Calculated properties

1. Si(111) whose top-layer Si atoms each carry one H, etch step H2O2(g) → H2O (near the surface, with no covalent bond to it) + O (on its neighbour Si and the site's own Si), with the surface's Si-Si (the named bond) parted (the first reaction of H2O2 near the Si-Si back bond of (*Si)3SiF), in-plane supercell area: 1.15 nm2: RPBE//r2SCAN+rVV10 (remark: not checked against measurements) adsorption energy before reaction (negative if bound) 0.10 eV, reaction energy (from the separated reactants to the product) -3.90 eV
2. α-cristobalite SiO2(101) with 4.9 single silanols per nm², reaction O-H* + Ir(EtCp)(cod) → O-Ir(cod)* + EtCpH (first ligand exchange; cod = 1,5-cyclooctadiene), 1.63 nm² cell: ωB97M-V//r2SCAN+rVV10 (remark: not checked against measurements) adsorption energy before reaction (negative if bound) -1.02 eV, reaction energy (from the separated reactants to the separated products) 1.65 eV, reaction energy (from the separated reactants to the separated products, at the best site found) 0.84 eV, reaction energy (from the separated reactants to the adsorbed products, before desorption) 0.10 eV, desorption energy of the gaseous product 1.54 eV